* Sc8Ni3 [C2/m]: r2SCAN states at the Fermi level per eV per atom of its element (Sc 3d) 0.69, states at the Fermi level per eV per atom of its element (Ni 3d) 0.30
* Ba2Mg3F10 [C2/m]: r2SCAN mean Bader basin volume (Ba) 22.6 Å³, mean Bader basin volume (Mg) 4.4 Å³, mean Bader basin volume (F) 13.9 Å³